First-principles data

Compound	Space group	Case	Method	Remark	Square-wire resistivity at 295 K (5 nm wide) [μΩ cm]	Square-wire resistivity at 295 K (10 nm wide) [μΩ cm]	Square-wire resistivity at 295 K (20 nm wide) [μΩ cm]
alpha-WB	-	(101) top surface, current in that plane and perpendicular to [010], single crystal with fully diffuse surfaces	r²SCAN + a Boltzmann size-effect model	not checked against measurements; its bulk resistivity comes from a calculation that missed its lab check	48.0	32.9	25.4
tetragonal MoB	-	(100) top surface, current in that plane and perpendicular to [010], single crystal with fully diffuse surfaces	r²SCAN + a Boltzmann size-effect model	not checked against measurements; its bulk resistivity comes from a calculation that missed its lab check	46.5	30.9	23.2
monoclinic CoGe	C2/m	(011) top surface, current in that plane and perpendicular to [01-1], single crystal with fully diffuse surfaces	r²SCAN + a Boltzmann size-effect model	not checked against measurements; its bulk resistivity comes from a calculation that missed its lab check	144	95.8	71.8